Within DFT (PBEsol), Au₂CdGeS₄ in I4̄2m is found to have a formation energy from the elements of -0.2 eV/atom.
Within hybrid DFT (HSE06), Ag₄ScGaB₂S₈ in C2 is found to have a formation energy from the elements of -0.6 eV/atom.
Within DFT (LDA), PtIr2Ge4 in R-3m (remark: doubtful: it includes the strain energy of another functional's geometry) is found to have a formation energy from the elements of -0.3 eV/atom.
Within rev-vdW-DF2, TeSe₂ in P2₁ is found to have a formation energy from the elements of 0.0 eV/atom.
In₇P₄As₃ in R3m (ordered R3m structure with 14% unlike-atom pairs) was studied in SevenNet-l3i5 (machine-learned potential), where its formation energy from the elements equals -0.2 eV/atom.
Within DFT (PBEsol), MgCd2ZnTe4 in R3m (R3m order with 10% unlike pairs) is found to have a formation energy from the elements of -0.5 eV/atom.
Ca₄BiTe₂Br in P2 was studied in DFT (PBEsol), where its formation energy from the elements equals -1.5 eV/atom.
PtSnMoS₆ in P3m1 was studied in MACE-MPA-0 (machine-learned potential) (remark: doubtful: it includes the strain energy of another functional's geometry), where its formation energy from the elements equals -0.4 eV/atom.